First-principles data

[r2SCAN+rVV10] pristine anatase TiO2(101), N atom (bonded to H, N and C; donating an H bond to O) of intact adsorbed benzotriazole, coverage = 0.86/nm2: bond distance R(N–H) = 1.04 angstrom, nitrogen–nitrogen bond length = 1.35 angstrom, bond distance R(N–C) = 1.35 angstrom, H···O distance of the donated hydrogen bond = 1.70 angstrom, height h above the top non-H atom of the adsorbate-free slab = 1.8 angstrom
[r2SCAN+rVV10] hydroxylated (0001) surface of α-Al2O3 with a bridging OH density of 15.3 nm⁻², N atom (in a molecule with no bond to the surface; bonded to H and 2 Si; donating an H bond to O) of intact adsorbed SiMe3(NHSiMe3), coverage = 0.73/nm2: bond distance R(N–H) = 1.02 angstrom, bond distance R(N–Si) = 1.74 angstrom, H···O distance of the donated hydrogen bond = 2.26 angstrom, height h above the top non-H atom of the adsorbate-free slab = 3.1 angstrom